We ran optB88-vdW on Mg2Cd2O3S (P4/mmm) and found that its average electron effective mass is 0.18 m_e.
When trigonal ordered Mg0.5Zn0.5S0.75Se0.25 (P3m1) (+2.4% biaxial strain in the (10-10) plane, other dimensions held) is calculated with BLYP+D3, the average electron effective mass is 0.19 m_e.
When tetragonal AlF4K (I-4m2) is calculated with SCAN, the average electron effective mass is 0.58 m_e.
When HfZrO4 (R-3m) (on the lattice of HfTiO4) is calculated with r²SCAN, the average electron effective mass is 0.82 m_e.
We ran r²SCAN on monoclinic CaCdCl4 (C2/m) and found that its average electron effective mass is 0.49 m_e.
We ran PBEsol on monoclinic Al2Bi5LaO12 (Cm) and found that its average electron effective mass is 0.57 m_e.
When trigonal Al5N6Y (P-3m1) (on the lattice of YGa5N6) is calculated with LDA, the average electron effective mass is 0.57 m_e.
We ran PBEsol on tetragonal BClN2Ti (I-4m2) and found that its average electron effective mass is 1.52 m_e.
We ran PBEsol on monoclinic ordered In0.5Ga0.25Al0.25As0.75P0.25 (Cm) and found that its average electron effective mass is 0.04 m_e.
When a sheet of GaIn5Se4Te2 (+3% biaxial strain in its plane) is calculated with PBEsol, the average electron effective mass is 0.17 m_e.
When trigonal AsGa3P2 (P3m1) is calculated with GLLB-SC (remark: doubtful), the average electron effective mass is 0.20 m_e.
When Ba3HfTi2O9 (Amm2) is calculated with SCAN, the average electron effective mass is 0.95 m_e.
We ran r²SCAN+rVV10 on Mg3Zn2O5 (R-3m) and found that its average electron effective mass is 0.32 m_e.
When trigonal ordered Sn0.2Si0.8C (P3m1) (+3.38% shear strain between [1-100] and [11-20]) is calculated with PBE, the average electron effective mass is 0.34 m_e.
When Pb4Sn3Te7 (C2/m) (+3% uniaxial strain along [100], other dimensions held) is calculated with PBE (remark: doubtful), the average electron effective mass is 0.13 m_e.
When monoclinic La4O9Y2 (C2/m) (-0.75% biaxial strain in the (100) plane) is calculated with PBEsol, the average electron effective mass is 1.18 m_e.
When galena (PbS) is calculated with PBE, the average electron effective mass is 0.15 m_e. As measured, it has an electron mass of 0.16 m_e (halite).
We ran PBE+D3(BJ) on monoclinic MgO6Sn5 (Cm) and found that its average electron effective mass is 0.31 m_e.
When InB2N2P (P3m1) is calculated with r²SCAN, the average electron effective mass is 0.23 m_e.
When tetragonal MgO6Sr2W (P4/mcc) is calculated with PBEsol (remark: doubtful), the average electron effective mass is 1.37 m_e.
We ran r²SCAN on rhombohedral BrKO3 (R3m) and found that its average electron effective mass is 0.66 m_e.
When orthorhombic O2Si (Pna2_1) (+0.75% shear strain between [100] and [010]) is calculated with PBEsol, the average electron effective mass is 0.53 m_e. Experimentally, O2Si (amorphous) has an electron mass of 0.5 m_e (film, tunnelling effective mass, thermally grown thin oxide, Fowler-Nordheim tunnelling).
We ran PBE on tetragonal ordered Ba0.75Sr0.25Zr0.5Hf0.5O3 (I4mm) and found that its average electron effective mass is 0.49 m_e.
When monoclinic ordered GeS0.25Se0.5Te0.25 (Pm) (+2.4% uniaxial strain along [100]) is calculated with rev-vdW-DF2, the average electron effective mass is 0.35 m_e.